Simulation summary

When dissolved Zn in TaN (space group P-62m, no. 189) (chemical-potential range limited by precipitation of the pure elements or by vacancies forming spontaneously, without other compounds as competing phases) is calculated with PBEsol on r²SCAN geometries (remark: not checked against measurements; may not be converged with the cell's size; this route is in doubt), the Ta-rich equilibrium activation enthalpy of interstitial diffusion, with its most stable site as the zero of energy is 7.17 eV and the N-rich equilibrium activation enthalpy of interstitial diffusion, with its most stable site as the zero of energy is 9.85 eV.
We ran RPBE on r²SCAN geometries on dissolved Pt in W2C (space group P-31m, no. 162) (chemical-potential range limited by precipitation of the pure elements or by vacancies forming spontaneously, without other compounds as competing phases) (remark: not checked against measurements) and found that its W-rich equilibrium activation enthalpy of interstitial diffusion, with its most stable site as the zero of energy is 4.77 eV and its C-rich equilibrium activation enthalpy of interstitial diffusion, with its most stable site as the zero of energy is 4.83 eV.